* AsNbSe4 (Cmmm): PET-MAD-S 1.6 (machine-learned potential) cell volume per atom 24.7 Å^3/atom